DFT results

## c-boron nitride, complex formed by Be incorporated on the B sublattice and C incorporated on the N sublattice, charge -1, spin 1/2, about C3v symmetry, nucleus: Be with 3 N at 1.63 Å and 1 C at 1.82 Å, part of the defect, 1.82 Å from the atom with the most spin
DD-PBE0 on HSE06 geometries results
A_iso(⁹Be): -15.2 MHz
axial hyperfine constant (A∥ − a_iso)/2 of the ⁹Be nucleus: -4.55 MHz
e²qQ/h (⁹Be): 1.17 MHz
atomic spin population (Voronoi partitioning): 0.146 electrons